Calculated properties

GGA-PBE run on K₂HgAs [P6₃/mmc, No. 194], biaxially strained by -1% in the (101̄0) plane finished: N(E) within ~0.2 eV of E_F = 0.486 states/eV per atom
SCAN run on Fe₃CoB₄ [Imm2, No. 44], uniaxial strain ε = -0.5% along [100] finished: N(E) within ~0.2 eV of E_F = 0.380 states/eV per atom, degree of spin polarisation around E_F = -41.65 %, maximum site-projected spin moment = 1.965 μB, energy relative to the unstrained structure = 0.210 meV per atom, uniaxial stress σ (positive in tension) = -1.867 GPa
PBEsol+D3(BJ) run on MgAg₂Cd [Fm3̄m, No. 225] finished: N(E) within ~0.2 eV of E_F = 0.252 states/eV per atom, average Fermi velocity = 13.96 10⁵ m/s
WC run on Hg₂TeS [R3̄m, No. 166] finished: N(E) within ~0.2 eV of E_F = 0.483 states/eV per atom, average Fermi velocity = 6.218 10⁵ m/s
r²SCAN run on Ni₂NH [P4̄m2, No. 115], under 4 GPa pressure (remark: doubtful) finished: N(E) within ~0.2 eV of E_F = 0.175 states/eV per atom
RPBE run on CuMgSe₂ [R3m, No. 160], uniaxial strain ε = +1% along [0001] finished: N(E) within ~0.2 eV of E_F = 0.718 states/eV per atom, average Fermi velocity = 2.996 10⁵ m/s, energy relative to the unstrained structure = 0.324 meV per atom, uniaxial stress σ (positive in tension) = 0.482 GPa
vdW-DF run on Ir₄Cd [R3̄m, No. 166], biaxially strained by +0.75% in the (0001) plane finished: N(E) within ~0.2 eV of E_F = 1.009 states/eV per atom, energy relative to the unstrained structure = 3.037 meV per atom, average in-plane stress (tensile positive) = 3.539 GPa
DFT-LDA run on TiCuPtAl [P4mm, No. 99] finished: N(E) within ~0.2 eV of E_F = 0.730 states/eV per atom, average Fermi velocity = 3.476 10⁵ m/s
GGA-PBE run on SrGa₄ [I4/mmm, No. 139] finished: N(E) within ~0.2 eV of E_F = 0.254 states/eV per atom, orientationally averaged unscreened plasma frequency = 4.562 eV, basal-plane Drude plasma energy ħω_p = 5.152 eV, intraband plasma frequency ω_p (E ∥ c) = 3.058 eV, direction-averaged ρλ = 23.34 10⁻¹⁶ Ω m², basal-plane ρλ = 18.98 10⁻¹⁶ Ω m²
rev-vdW-DF2 run on FeBN2 [P-3m1] finished: N(E) within ~0.2 eV of E_F = 0.410 states/eV per atom
GGA-PBE run on Hf₃BC₂ [I4/mmm, No. 139], under 4 GPa pressure finished: N(E) within ~0.2 eV of E_F = 0.265 states/eV per atom
GGA-PBE run on Ag₂ZnPbS₄ [I4̄2m, No. 121] (remark: doubtful) finished: N(E) within ~0.2 eV of E_F = 0.251 states/eV per atom
LDA (VWN) run on body-centered cubic Mo finished: N(E) within ~0.2 eV of E_F = 0.634 states/eV per atom, average Fermi velocity = 7.826 10⁵ m/s
SCAN run on B2 VFe (remark: doubtful) finished: N(E) within ~0.2 eV of E_F = 0.819 states/eV per atom, average Fermi velocity = 4.004 10⁵ m/s, degree of spin polarisation around E_F = 8.99 %, maximum site-projected spin moment = 2.410 μB; vs lab value: ordered moment = 0.91 μB (for Fe, ordered alloy, average Fe moment)
revPBE run on Ge₂Sn [P3m1, No. 156] finished: N(E) within ~0.2 eV of E_F = 0.077 states/eV per atom
r²SCAN run on Pt₄GeSi₃ [R3m, No. 160] finished: N(E) within ~0.2 eV of E_F = 0.179 states/eV per atom
DFT-LDA run on CdSiN₂ [P6̄m2, No. 187] finished: N(E) within ~0.2 eV of E_F = 0.477 states/eV per atom, average Fermi velocity = 3.854 10⁵ m/s
GGA-PBE run on PtNiGeSi [Pmn2₁, No. 31], +2.4% (100) biaxial strain, out-of-plane dimension fixed (remark: doubtful: the k-mesh, or the interpolation on it, may be too coarse) finished: N(E) within ~0.2 eV of E_F = 0.334 states/eV per atom
GGA-PBE run on CuAlO₂ [P3m1, No. 156] (remark: doubtful) finished: N(E) within ~0.2 eV of E_F = 0.288 states/eV per atom
SCAN run on Ir₂PdNiSi₄ [Pm, No. 6] finished: N(E) within ~0.2 eV of E_F = 0.248 states/eV per atom
rSCAN run on MoAl [Cmmm, No. 65], uniaxial strain ε = +4.5% along [100] finished: N(E) within ~0.2 eV of E_F = 0.593 states/eV per atom
DFT-LDA run on Ni3Cu3Sn2 [Pmm2] finished: N(E) within ~0.2 eV of E_F = 0.513 states/eV per atom
DFT-LDA run on NbNH [Pmn2₁, No. 31] finished: N(E) within ~0.2 eV of E_F = 0.722 states/eV per atom
GGA-PBEsol run on PtCu₃ [C2/m, No. 12], +6.75% [100]/[010] shear strain finished: N(E) within ~0.2 eV of E_F = 0.360 states/eV per atom, average Fermi velocity = 6.676 10⁵ m/s, energy relative to the unstrained structure = 10.44 meV per atom, shear stress = 4.082 GPa